the reaction CF2O* → CFO* + F* on Ir(111) by harmonic transition-state theory on RPBE//rev-vdW-DF2 (remark: the reactant is unbound in this method, so this means little) => base-10 logarithm of the forward reaction rate constant in s⁻¹ at 200 °C 12.2, base-10 logarithm of the forward reaction rate constant in s⁻¹ at 300 °C 12.3, base-10 logarithm of the forward reaction rate constant in s⁻¹ at 400 °C 12.3
dissociation step *Mo(CO)2 → *Mo(CO) + *CO on the (321) facet of Mo by harmonic transition-state theory on RPBE//rev-vdW-DF2 (remark: the saddle has no imaginary mode on a rigid slab) => base-10 logarithm of the forward reaction rate constant in s⁻¹ at 200 °C 6.2, base-10 logarithm of the forward reaction rate constant in s⁻¹ at 300 °C 7.3, base-10 logarithm of the forward reaction rate constant in s⁻¹ at 400 °C 8.1, common logarithm of the rate constant of the back reaction in s⁻¹ per site, at 300 °C and unit coverages 9.8
Co–ligand bond scission in Co(CH3N(CH2)CH2CH2N(CH3)CH3)Cl2* giving CoCl2* + CH3N(CH2)CH2CH2N(CH3)CH3* over Si-terminated CoSi2(111) by harmonic transition-state theory on RPBE//rev-vdW-DF2 (remark: the saddle has no imaginary mode on a rigid slab; the saddle is mainly another motion than the bond's breaking) => base-10 logarithm of the forward reaction rate constant in s⁻¹ at 200 °C 12.4, base-10 logarithm of the forward reaction rate constant in s⁻¹ at 300 °C 12.5, base-10 logarithm of the forward reaction rate constant in s⁻¹ at 400 °C 12.6, common logarithm of the rate constant of the back reaction in s⁻¹ per site, at 300 °C and unit coverages 8.1
dissociation of adsorbed CH3C into CH2C* and H* on Al-terminated Al3Ti(110) by harmonic transition-state theory on r²SCAN+rVV10//rev-vdW-DF2 (remark: the same calculation in rev-vdW-DF2 missed its lab check on barriers) => base-10 logarithm of the forward reaction rate constant in s⁻¹ at 200 °C 6.8, base-10 logarithm of the forward reaction rate constant in s⁻¹ at 300 °C 7.8, base-10 logarithm of the forward reaction rate constant in s⁻¹ at 400 °C 8.5, common logarithm of the rate constant of the back reaction in s⁻¹ per site, at 300 °C and unit coverages 9.3
loss of one N atom from adsorbed CH3C(N)N to the Co(0001) surface, leaving CH3CN* and N* by harmonic transition-state theory on RPBE//rev-vdW-DF2 (remark: the program warned about an electronic state) => base-10 logarithm of the forward reaction rate constant in s⁻¹ at 200 °C 4.9, base-10 logarithm of the forward reaction rate constant in s⁻¹ at 300 °C 6.4, base-10 logarithm of the forward reaction rate constant in s⁻¹ at 400 °C 7.5, common logarithm of the rate constant of the back reaction in s⁻¹ per site, at 300 °C and unit coverages 3.7
reaction dmap* → CH3N(CH3)CH2C(CH3)O* + H* on Ni/Si-terminated NiSi(111), dmap: 1-dimethylamino-2-propoxide by harmonic transition-state theory on r²SCAN+rVV10//rev-vdW-DF2 (remark: the same calculation in rev-vdW-DF2 missed its lab check on barriers) => base-10 logarithm of the forward reaction rate constant in s⁻¹ at 200 °C -0.2, base-10 logarithm of the forward reaction rate constant in s⁻¹ at 300 °C 2.1, base-10 logarithm of the forward reaction rate constant in s⁻¹ at 400 °C 3.7, common logarithm of the rate constant of the back reaction in s⁻¹ per site, at 300 °C and unit coverages -2.7
CCCC* → 2 C2* on Co/Si-terminated CoSi(100) by harmonic transition-state theory on rev-vdW-DF2 (remark: this method missed its lab check on barriers) => base-10 logarithm of the forward reaction rate constant in s⁻¹ at 200 °C 2.3, base-10 logarithm of the forward reaction rate constant in s⁻¹ at 300 °C 4.0, base-10 logarithm of the forward reaction rate constant in s⁻¹ at 400 °C 5.2, common logarithm of the rate constant of the back reaction in s⁻¹ per site, at 300 °C and unit coverages 2.8
COOH* → CO2* + H* on Al/Co-terminated CoAl(110) by harmonic transition-state theory on optB88-vdW//rev-vdW-DF2 (remark: the same calculation in rev-vdW-DF2 missed its lab check on barriers) => base-10 logarithm of the forward reaction rate constant in s⁻¹ at 200 °C 4.2, base-10 logarithm of the forward reaction rate constant in s⁻¹ at 300 °C 5.8, base-10 logarithm of the forward reaction rate constant in s⁻¹ at 400 °C 7.0, common logarithm of the rate constant of the back reaction in s⁻¹ per site, at 300 °C and unit coverages -0.2